Cu-doped Rh Σ5 (210)[001] symmetric tilt grain boundary (fcc), one solute per 0.81 nm² of boundary area by DFT-r2SCAN (remark: not checked against measurements; the host has moments that may be an artifact) → free-surface segregation energy from a substitutional site in bulk Rh (negative if bound) (solute at its most stable site on either fracture surface) -0.77 eV